DFT results

An O atom (neighbours Ga at 1.85 Å (which has 4 O), Zn at 1.91 Å (4 O), Zn at 1.98 Å (3 O); 2.44 Å from the defect) at an O vacancy (charge 0; the missing O was bonded to 1 Ga and 3 Zn; nearest metals Zn at 1.3 Å, Zn at 1.6 Å, Zn at 1.8 Å, Ga at 2.3 Å and Zn at 3.3 Å) in amorphous Ga-Zn-O with Ga:Zn = 1:5 (broadening of 1 eV, energy axis shifted so the ZnO peak matches experiment) was studied in r2SCAN with half a core hole (remark: such values missed their lab check; a learned potential made the glass), where its O K-edge absorption threshold (taken at a cross-section of 0.25 Mb) equals 531.65 eV, its spectral centroid E<sub>c</sub> of the oxygen K-edge absorption in the range 528 to 548 eV equals 538.87 eV, its O K-edge XANES peak energy (peak 1 of 2) equals 535.4 eV and its energy position of oxygen K-edge XANES peak 2 of 2 equals 543.4 eV.
The band of the Al-O stretch of OH bonded to Al (one mode per cell) at the reacting site after the step Al-O-H* + HfCl4 → Al-O-HfCl3* + HCl (earlier: AlMe3 monomer binds at O-H and loses Me as CH4, then H2O replaces the grafted group's Me with OH, releasing CH4 (twice)) on α-cristobalite SiO2(101) with 4.9 single silanols per nm² (1.6 nm² cell) was studied in PBEsol (remark: not checked against measurements; the product may have lower forms; less sure, as it couples to atoms that were held), where its IR intensity per cell with the field normal to the surface equals 8.5 km/mol.
a ferroelectric Pca2_1 Hf<sub>0.5</sub>Zr<sub>0.5</sub>O<sub>2</sub>(001) film sandwiched between N-terminated TiN(111) electrodes under short-circuit conditions (8 cation planes thick, ordered alloy, rock-salt TiN strained to fit the film, abrupt single-domain model, polarization counted from cubic fluorite, with 1/2 O added for each outermost cation at its top interface) was studied in PBEsol on r2SCAN+rVV10 geometries (remark: not checked against measurements; an electrode reconstructed; such voltages were far off in lab checks, mostly with the wrong sign), where its V<sub>built</sub>-in (top-electrode minus bottom-electrode electron barrier, zero electric displacement) equals -0.34 V.
the aqueous reaction between HF and SiF<sub>3</sub>-C(SiH<sub>3</sub>)<sub>3</sub> (a cluster analogue of SiC or SiCO) that breaks the Si–C linkage (extra explicit waters: 3, etchant: 1 M, mechanism: associative) was studied in ωB97M-V/C-PCM//B3LYP-D4 (remark: this method missed its lab check), where its Gibbs energy of activation at 25 °C taken as the largest increase from the reactants or any preceding minimum equals 143.7 kJ/mol and its per-bond log10 TST rate (rate in s⁻¹) for 1 M etchant at T = 25 °C equals -12.4.